First-principles data

compound, symmetry, case, method, remark, result
amorphous InGaZnO4 (cooled at 3 K/ps), -, "O atom (of a hydroxyl; neighbours In at 2.19 Å (which has 5 O), In at 2.19 Å (6 O), In at 2.30 Å (5 O); H at 0.974 Å; 0.97 Å from the defect) at an O vacancy holding two H (charge +2; as one H on metal and a hydroxyl; the missing O was bonded to 2 In and 1 Zn; nearest metals In at 2.1 Å, Zn at 2.1 Å, In at 2.2 Å, Ga at 2.9 Å and Zn at 3.4 Å)", r2SCAN, "not checked against measurements; a learned potential made the glass; without the cell's charged background, about 0.2 eV higher per unit of positive charge; with the core hole its sign may differ", "initial-state ΔBE(O 1s) vs. the O mean in the defect-free film 1.02 eV; O 1s BE shift (initial state only, same atom, defective minus pristine) 1.72 eV"
P2 adsorbed on Al-terminated Al3Ta(110), -, -, rev-vdW-DF2, this method missed its lab check, energy of formation from PH₃(g) and H₂(g) -2.08 eV
Ag2 Al1 Li1, "Fm-3m, #225", -, RPBE, not checked against measurements, (ħω_p)² 65.5 eV²
amorphous HfO₂ with 6.7 OH/nm², -, "reaction PhCOOH → C7H5O2* + H* (by O-H scission; PhCOOH = benzoic acid), 1.19 nm² surface unit cell", r2SCAN+rVV10, not checked against measurements; one patch of a glass that a learned potential made; other bonds change too, "ΔE, separated reactants → adsorbed products -1.66 eV"
the gas-phase dissociation Si(NH2)(NMe2)2 → Si(NH2)(NMe2) + NMe2, -, -, PBE0-D3(BJ)//ωB97X-D3(BJ), not checked against measurements, BDE(0 K) 1.89 eV
amorphous Al₂O₃/amorphous InGaZnO₄ heterostructure, -, "C on O's site with added H (charge +4; spin moment 1 μB; 0.4 Å into the amorphous InGaZnO4 from the interface; nearest its centre are C at 0.5 Å, H at 0.5 Å and O at 1.6 Å) in a stack", PBEsol on HSE06 geometries, atoms' shifts narrowly missed their lab check; one small model of the interface; includes a wider rearrangement of the stack; atoms move off their sites; a lower structure may be missing, "initial-state Ga 2p binding energy shift due to the defect, for a single atom 2.9 Å from the defect centre 1.10 eV; initial-state Al 2p binding energy shift due to the defect, for a single atom 2.9 Å from the defect centre 0.82 eV; initial-state O 1s core-level shift (CLS) in binding energy due to the defect for a single atom at 3.0 Å from its centre (lower in value of 2 inequivalent sites there) 0.74 eV; defect-induced chemical shift of the oxygen 1s binding energy (initial state, one atom, higher-valued of 2 environments at 3.0 Å from the defect centre) 1.34 eV; initial-state Ga 2p binding energy shift due to the defect, for a single atom 3.1 Å from the defect centre 1.04 eV; initial-state Ga 2p binding energy shift due to the defect, for a single atom 3.2 Å from the defect centre 1.10 eV"
amorphous In2O3, -, "In atom (bonded to 5 O at 2.06 to 2.28 Å) (the lower in coupling of 2 such), defect-free, quenched sample 4", HSE06 on r2SCAN geometries, "such values missed their lab check, which had only other elements; a learned potential made the glass", ¹¹⁵In NQCC (C_Q) -98 MHz
a-In–Ga–Zn–O with cation ratio In:Ga:Zn = 2:1:3, -, "O atom (bonded to 1 In, 1 Ga and 2 Zn; 3.66 Å from the defect) at an O vacancy holding two H (charge 0; as two H on metals; the missing O was bonded to 1 In, 1 Ga and 2 Zn; nearest metals Ga at 1.9 Å, Zn at 2.1 Å, Zn at 2.1 Å, In at 2.4 Å and Zn at 3.3 Å)", HSE06 on r2SCAN geometries, "such values missed their lab check; a learned potential made the glass; the sign means little, as η is near 1", C_Q (e²qQ/h) of ¹⁷O -2.22 MHz
isolated GeO₂(001) slab of 3 cation planes built from the α-PbO₂-like Pbcn phase, -, "Miller indices referred to a 4.3 × 5.3 × 4.8 Å cell, clean surface", one-shot HSE06 on r2SCAN+rVV10 orbitals and geometries, not checked against measurements; it may have no barrier to the lower form; only metastable, surface energy (mean of both faces) 1.39 J m-2; relative energy E_rel (bulk P42/mnm rutile = 0) 778.0 meV per cation
gas-phase reaction SrMe2 → SrMe + Me, -, -, ωB97M-V//PBE0-D3(BJ), not checked against measurements, "ΔH_diss(298 K) of the bond 202.7 kJ mol⁻¹; Δ_rG (298 K, 1 bar) 170 kJ mol⁻¹; Δ_rG (500 K, 1 bar) 145 kJ mol⁻¹; Δ_rG (700 K, 1 bar) 120 kJ mol⁻¹"
W(CH₃)₂(CH)(a) → W(CH₃)₂(a) + CH(a) on the tungsten (110) surface, -, -, r2SCAN+rVV10//rev-vdW-DF2, this method puts whole depositions too far uphill, reaction energy for separately adsorbed reactants and products -0.61 eV
"heavily lead-doped SiGe (F-43m, 1.5×10²¹ dopant atoms/cm³ on 6.25% of the germanium sites)", -, "periodically doped ordered alloy, neutral impurities, r2SCAN cell parameters from before doping, excluding SOC", LAK on r2SCAN geometries, not checked against measurements, energy of the L valley above the CBM (undoped) 0.450 eV; L-valley energy relative to the conduction band edge (doped minus undoped) 0.021 eV